Within DFT-HSE06, Ge_Zr-Si_Zr in baddeleyite (ZrO2) (charge +1, spin 1/2, about C1 symmetry, nucleus: Zr with 7 O at 2.04 to 2.29 Å, 2.19 Å from the atom with the most spin) (remark: the isotropic part is numerically unsure by about 3 MHz; the isotropic part lacks core polarization) is found to have a principal ⁹¹Zr hyperfine value (smallest in size) of 4.42 MHz, a principal ⁹¹Zr hyperfine value (middle in size) of 7.02 MHz and a principal ⁹¹Zr hyperfine value (largest in size) of 7.54 MHz.